At the RPBE level, Co diffusion along the coincidence interface of Rh(111) with Ti-terminated TiN(111) (matched at 16:13 surface cells, rotated by 13.9°, TiN strained by -0.4% and -0.4%) (remark: the same calculation in r2SCAN missed its lab check; an idealized interface) shows a migration energy of the Co–vacancy pair on Rh sites along [-101] of 1.59 eV and a migration energy of the Co–vacancy pair on Rh sites along [1-21] of 1.59 eV. According to transition-state theory on RPBE//r2SCAN+rVV10, the reaction O-SiH2(NHtBu)* + O3 → O-SiH(NHtBu)(OOOH)* (oxidant's insertion; following O-H* + SiH2(NHtBu)2 → O-SiH2(NHtBu)* + tBuNH2; the grafted Si is bonded to one O of the surface) on α-cristobalite SiO2(101) with 4.9 single silanols per nm² (1.63 nm² cell) (remark: not checked against measurements; one determinant describes ozone poorly) has a log rate (base 10, s⁻¹ per free site) with the gas at 1 Torr as the initial state, at 100 °C of -0.1, a log rate (base 10, s⁻¹ per free site) with the gas at 1 Torr as the initial state, at 200 °C of 0.3, a log rate (base 10, s⁻¹ per free site) with the gas at 1 Torr as the initial state, at 300 °C of 0.6 and a log rate (base 10, s⁻¹ per free site) with the gas at 1 Torr as the initial state, at 400 °C of 0.8. According to rev-vdW-DF2, an ordered monolayer of the amine C12H27N (R-NH2 → RNH2*, R = dodecyl) on clean AlN(10-10) surface (remark: this kind of calculation missed its lab check; at one density or more, protons moved, so the layer isn't quite the equation's product) has a packing density with the lowest energy per molecule among 2.59, 3.24 and 4.32 of 2.59 molecules/nm². According to DFT (r2SCAN), Nb on W's site in amorphous W39Si23N38 (mean over sites) (remark: not checked against measurements; a learned potential made the glass; sites were chosen for an easy hop of the host's atom) has a solute–vacancy binding energy for an adjacent W vacancy (positive = attraction) of -0.15 eV, a jump barrier into an adjacent tungsten vacancy of 1.33 eV and a vacancy-mechanism activation energy referenced to W self-diffusion, ΔEm − Eb with Eb positive for attraction of -0.02 eV. According to harmonic transition-state theory on RPBE//rev-vdW-DF2, the reaction Ru(C2H5)Cp(CO)2* → Ru(C2H5)(CO)2* + (Cp)* on Ru(0001) precovered with 3.8 NH per nm² (surface cell area 1.59 nm²) (remark: DFT didn't follow the whole path; may be too fast, as any rise to the separated fragments isn't counted) has a decadic logarithm of the reactive sticking coefficient at 300 °C in the absence of blocking by the layer of -14.6. At the LDA on r2SCAN+rVV10 geometries level, a ferroelectric Pca2_1 Hf0.5Zr0.5O2(111) film sandwiched between Ru(0001) electrodes under short-circuit conditions (6 cation planes thick, ordered alloy, hcp Ru strained to fit the film, abrupt single-domain model, polarization counted from cubic fluorite, with V in place of all the outermost cations and 1/2 O added for each outermost cation at its top interface, polarized away from the top interface) (remark: not checked against measurements; sensitive to spin) shows a shift in the top-electrode electron injection barrier, referenced to the stoichiometric interface of 0.27 eV. At the G0W0@ωB97X-D3(BJ)//ωB97X-D3(BJ) level, gaseous AlBr3(thf) (name: tribromo(tetrahydrofuran)aluminium) (remark: not checked against measurements) shows an ionization energy of occupied level 14, counted from the highest, degenerate levels grouped of 16.6 eV, an ionization energy of occupied level 15, counted from the highest, degenerate levels grouped of 18.5 eV, an ionization energy of occupied level 16, counted from the highest, degenerate levels grouped of 18.9 eV, an ionization energy of occupied level 17, counted from the highest, degenerate levels grouped of 21.2 eV, an ionization energy of occupied level 18, counted from the highest, degenerate levels grouped of 21.3 eV and an ionization energy of occupied level 19, counted from the highest, degenerate levels grouped of 23.4 eV. At the PBEsol on HSE06 geometries level, the point defect Nb_{Si} in zinc-blende SiGe (an ordered alloy, charge 0, spin 1/2, about D2d symmetry, nucleus: Ge with 3 Si at 2.39 to 2.40 Å and 1 Nb at 2.54 Å, 2.54 Å from the atom with the most spin, mean of 4 alike) shows an atomic spin population (Voronoi partitioning) of 0.017 electrons. According to DFT (r2SCAN), Mo on Si sites at the (211) twin boundary in C11b WSi2 (one solute per 0.85 nm² of GB, occupying the Si site that is most compressed) (remark: not checked against measurements) has an E_seg relative to a substitutional site in bulk WSi2 (negative if bound) of -1.85 eV. According to HSE06 on r2SCAN geometries, an In atom (bonded to 5 O and 1 H; to 5 O without the defect; 2.01 Å from the defect) at an O vacancy holding one H (charge +1; as H on metal; the missing O was bonded to 2 In, 1 Ga and 1 Zn; nearest metals In at 2.0 Å, In at 2.1 Å, Ga at 2.7 Å, Zn at 2.9 Å and Zn at 3.0 Å) in amorphous In-Ga-Zn oxide (In:Ga:Zn = 3:2:1) (remark: such values missed their lab check, which had only other elements; a learned potential made the glass) has an indium-115 quadrupolar coupling C_Q of -156 MHz. At the hybrid DFT (HSE06) level, the (V_{P} + Mg_{Ga}) complex in gallium phosphide (charge -3, spin 1/2, about Cs symmetry, nucleus: Ga with 3 P at 2.42 to 2.51 Å and 1 Mg at 2.95 Å, with the most spin, mean of 2 alike) shows an atomic spin population (Voronoi partitioning) of 0.207 electrons, an integrated s spin density inside the atomic PAW sphere of 0.118 electrons, a spin-up minus spin-down p occupation in the atom's PAW sphere of 0.069 electrons and a Nd↑ − Nd↓ in the atom's PAW sphere of 0.002 electrons. According to DD-PBE0 on HSE06 geometries, the point defect Pt_{Si} in 4H-silicon carbide (4H polytype, charge -2, spin 1, on the hexagonal site of Si, about C3v symmetry, nucleus: Si with 4 C at 1.82 to 1.91 Å, 3.1 Å from the atom with the most spin, mean of 3 alike) (remark: the ground state is unsure) has an atomic spin population (Voronoi partitioning) of 0.007 electrons.